* Ga$_4$La$_3$Ni$_4$(111) surface (I$\bar{4}$3m): DFT (r2SCAN) surface energy 1.3 J/m2
* B$_2$Cu$_2$Se$_3$Te(210) surface (C2): DFT (r2SCAN) surface energy 0.3 J/m2
* Pd$_7$Zn(100) surface (Fm$\bar{3}$m): DFT (r2SCAN) surface energy 1.7 J/m2
* CaNi$_3$Zn$_2$(201) surface (Cmmm), spin polarisation off: DFT (r2SCAN) surface energy 1.5 J/m2
* CrMnSi$_2$(021) surface (P2$_1$): DFT (r2SCAN) surface energy 2.0 J/m2
* Mg$_2$Ni$_7$(021) surface (C2/m): DFT (PBEsol) surface energy 2.1 J/m2
* δ′-strontium metasilicate(011) surface (P2$_1$/c): DFT (r2SCAN) surface energy 0.9 J/m2
* Ca$_3$P$_2$ (calcium phosphide) (P$\bar{3}$m1), (01$\bar{1}$2)-oriented surface: DFT (r2SCAN) surface energy 0.7 J/m2
* AuFePd$_6$(112) surface (P4/mmm): DFT (r2SCAN) surface energy 1.5 J/m2
* O$_8$SnZr$_3$(111) surface (P$\bar{4}$3m): DFT (r2SCAN) surface energy 1.3 J/m2
* Fe4CoAl (P3m1), (0001) surface: DFT (r2SCAN) surface energy 2.5 J/m2
* LiCa4B3N6 (Im-3m), (111) surface: DFT (r2SCAN) (remark: perhaps lowered by a distortion) surface energy 1.4 J/m2
* O$_6$SnV$_2$(10$\bar{1}$1) surface (P$\bar{3}$1m): DFT (r2SCAN) surface energy 0.9 J/m2
* Bi$_5$Ca$_3$Pd$_6$(123) surface (Immm): DFT (r2SCAN) surface energy 0.7 J/m2
* LaPd$_2$Sb$_2$(112) surface (P4/nmm): DFT (r2SCAN) surface energy 0.7 J/m2
* BeI$_4$Li$_2$(114) surface (I$\bar{4}$): r²SCAN+rVV10 (remark: perhaps lowered by a distortion) surface energy 0.3 J/m2